Task: estimate the PET-OMAD-S (machine-learned potential) result for SnCdCu2S3Se (Cc).
Answer: volume 21.5 A^3/atom

Q: What does r2SCAN give for PtLa4PS2 (P2/m)?
A: The volume is 26.9 A^3/atom.

Q: What does r2SCAN give for ordered Hf1.5Zr0.5P2O (Amm2)?
A: The volume is 25.8 A^3/atom.

Task: estimate the LDA result for CsAuF4 (cesium tetrafluoroaurate) (P4/mmm).
Answer: volume 18.4 A^3/atom